borosilicate glass (BSG) with 4 B atoms per 15 Si atoms (Si30B8O72 cell), one Ar atom | transition-state theory on r²SCAN on r²SCAN+rVV10 geometries (remark: not checked against measurements; the glass is a bond-switching model; uncertain by an order of magnitude or more; a real film may be far more permeable) | common logarithm of the infinite-dilution permeability in mol m⁻¹ s⁻¹ Pa⁻¹ at T = 200 °C (median of 5 supercells): -26.2 | common logarithm of the infinite-dilution permeability in mol m⁻¹ s⁻¹ Pa⁻¹ at T = 400 °C (median of 5 supercells): -22.6 | common logarithm of the infinite-dilution permeability in mol m⁻¹ s⁻¹ Pa⁻¹ at T = 900 °C (median of 5 supercells): -18.9
amorphous Si36F8O68 representing fluorosilicate glass (SiOF) with 7 at.% F, one HF molecule | transition-state theory on PBE0-D3(BJ) on r²SCAN+rVV10 geometries (remark: not checked against measurements; the glass is a bond-switching model; may hold only below about 10^4 Pa; uncertain by an order of magnitude or more; a real film may be far more permeable; in some cells the gas only turns or shifts at the saddle) | common logarithm of the infinite-dilution permeability in mol m⁻¹ s⁻¹ Pa⁻¹ at T = 25 °C (median of 5 supercells): -15.9
organosilicate glass (SiCOH) with one methyl group to three Si (modelled as Si30C10O55H30), one HF molecule | transition-state theory on r²SCAN on r²SCAN+rVV10 geometries (remark: not checked against measurements; the glass is a bond-switching model; uncertain by an order of magnitude or more; a real film may be far more permeable; in some cells a lower path may be missing, or the gas only turns or shifts at the saddle) | common logarithm of the infinite-dilution permeability in mol m⁻¹ s⁻¹ Pa⁻¹ at T = 200 °C (median of 5 supercells): -13.0 | common logarithm of the infinite-dilution permeability in mol m⁻¹ s⁻¹ Pa⁻¹ at T = 400 °C (median of 5 supercells): -13.2
amorphous SiOCN with 11% H (modelled as Si40O40N18C10H14), one Xe atom, at one cell's bottleneck, in a ring of 9 Si, 6 N and 3 O atoms, centred 1.75 Å from the nearest atom of the undisturbed glass, closest contact Xe to H 2.48 Å | transition-state theory on r²SCAN+rVV10 (remark: not checked against measurements; the glass is a bond-switching model; uncertain by an order of magnitude or more; a real film may be far more permeable) | log10 of that cell's dilute-gas permeability in mol/(m s Pa) at 200 °C: -40.3 | log10 of that cell's dilute-gas permeability in mol/(m s Pa) at 400 °C: -32.7
amorphous SiCN:H with a hydrogen content of 21 at.% (simulation cell Si46N32C26H28), one H2 molecule, passing through a ring of 8 Si, 4 C and 4 N at one cell's bottleneck, centered 1.62 Å from the nearest atom of the glass before gas insertion, closest approach H to H 1.57 Å | transition-state theory on r²SCAN+rVV10 (remark: not checked against measurements; the glass is a bond-switching model; for the intact gas, which may also react with the glass; uncertain by an order of magnitude or more; a real film may be far more permeable) | log10 of that cell's dilute-gas permeability in mol/(m s Pa) at 25 °C: -24.8 | log10 of that cell's dilute-gas permeability in mol/(m s Pa) at 200 °C: -20.5 | log10 of that cell's dilute-gas permeability in mol/(m s Pa) at 400 °C: -18.3
a-SiOₓ (x = 1.5, Si44O66 model), one H2O molecule | transition-state theory on PBE0-D3(BJ) on r²SCAN+rVV10 geometries (remark: not checked against measurements; the glass is a bond-switching model; may hold only below about 10^2 Pa; uncertain by an order of magnitude or more; a real film may be far more permeable) | common logarithm of the infinite-dilution permeability in mol m⁻¹ s⁻¹ Pa⁻¹ at T = 25 °C (median of 5 supercells): -22.6
amorphous silicon oxycarbide with 9% C and no H (modelled as Si42C10O64), one H2O molecule, at one cell's bottleneck, in a ring of 7 Si and 7 O atoms, centred 2.28 Å from the nearest atom of the undisturbed glass, closest contact H to O 1.88 Å | transition-state theory on r²SCAN+rVV10 (remark: not checked against measurements; the glass is a bond-switching model; may hold only below about 10^1 Pa; for the intact gas, which may also react with the glass; uncertain by an order of magnitude or more; a real film may be far more permeable) | log10 of that cell's dilute-gas permeability in mol/(m s Pa) at 25 °C: -18.5
PSG with a 1:8 P:Si atomic ratio (modeled as Si32P4O74), one Ne atom, in the ring of 10 Si, 1 P and 11 O forming one cell's limiting constriction, whose centre lies 2.21 Å from the nearest atom of the undistorted network, shortest contact 2.41 Å for Ne···O | transition-state theory on r²SCAN+rVV10 (remark: not checked against measurements; the glass is a bond-switching model; uncertain by an order of magnitude or more; a real film may be far more permeable) | log10 of that cell's dilute-gas permeability in mol/(m s Pa) at 25 °C: -18.7 | log10 of that cell's dilute-gas permeability in mol/(m s Pa) at 200 °C: -16.9 | log10 of that cell's dilute-gas permeability in mol/(m s Pa) at 400 °C: -15.9 | log10 of that cell's dilute-gas permeability in mol/(m s Pa) at 900 °C: -14.9
hydrogenated amorphous carbon (a-C:H) with 36% H (modelled as C96H54), one NO molecule, at one cell's bottleneck, in a ring of 21 C atoms, centred 1.29 Å from the nearest atom of the undisturbed glass, closest contact O to H 2.07 Å | transition-state theory on r²SCAN+rVV10 (remark: not checked against measurements; the glass is a bond-switching model; the search can miss sites where the gas takes an electron or reacts; uncertain by an order of magnitude or more; a real film may be far more permeable) | log10 of that cell's dilute-gas permeability in mol/(m s Pa) at 200 °C: -25.4 | log10 of that cell's dilute-gas permeability in mol/(m s Pa) at 400 °C: -22.3
Si27C18O45H54 model of porous organosilicate glass (SiCOH) with two methyls for every three silicon atoms, one HCl molecule | transition-state theory on PBE0-D3(BJ) on r²SCAN+rVV10 geometries (remark: not checked against measurements; the glass is a bond-switching model; may hold only below about 10^5 Pa; uncertain by an order of magnitude or more; a real film may be far more permeable; in some cells a lower path may be missing, or the top is approximate, as no saddle converged, or the gas only turns or shifts at the saddle) | common logarithm of the infinite-dilution permeability in mol m⁻¹ s⁻¹ Pa⁻¹ at T = 25 °C (median of 5 supercells): -9.8
densified glassy SiO2, one NH3 molecule, diffusion bottleneck of a single cell, in an Si8O8 ring, centered 1.9 Å from the closest atom of the guest-free glass, closest contact d(H–O) = 1.99 Å | transition-state theory on r²SCAN+rVV10 (remark: not checked against measurements; the glass is a bond-switching model; uncertain by an order of magnitude or more; a real film may be far more permeable) | log10 of that cell's dilute-gas permeability in mol/(m s Pa) at 200 °C: -25.5 | log10 of that cell's dilute-gas permeability in mol/(m s Pa) at 400 °C: -22.6 | log10 of that cell's dilute-gas permeability in mol/(m s Pa) at 900 °C: -19.5
Si4O5N2 in the amorphous state, one NH3 molecule | transition-state theory on r²SCAN on r²SCAN+rVV10 geometries (remark: not checked against measurements; a learned potential made the glass; uncertain by an order of magnitude or more; a real film may be far more permeable; in some cells a lower path may be missing, or one of the path's saddles is unconfirmed, so the barrier may be too low) | common logarithm of the infinite-dilution permeability in mol m⁻¹ s⁻¹ Pa⁻¹ at T = 200 °C (median of 5 supercells): -29.9 | common logarithm of the infinite-dilution permeability in mol m⁻¹ s⁻¹ Pa⁻¹ at T = 400 °C (median of 5 supercells): -25.7 | common logarithm of the infinite-dilution permeability in mol m⁻¹ s⁻¹ Pa⁻¹ at T = 900 °C (median of 5 supercells): -21.3